Σ43 (335)[1-10] symmetric tilt grain boundary in rock-salt TaC | r2SCAN | shortest C-C distance: 1.54 Å | shortest C-Ta distance: 2.09 Å | shortest Ta-Ta distance: 2.69 Å
[11̄0] asymmetric tilt Σ3 (110)/(114) GB of C (diamond structure) | r2SCAN (remark: may depend on the cell's size) | shortest C-C distance: 1.43 Å
Σ13 (31-40) twin boundary in WC-type WC | r2SCAN | shortest C-C distance: 2.56 Å | shortest C-W distance: 2.02 Å | shortest W-W distance: 2.81 Å
the Σ43 (335)[1-10] symmetric tilt grain boundary in rock-salt TiC | r2SCAN | shortest C-C distance: 1.42 Å | shortest C-Ti distance: 2.01 Å | shortest Ti-Ti distance: 2.75 Å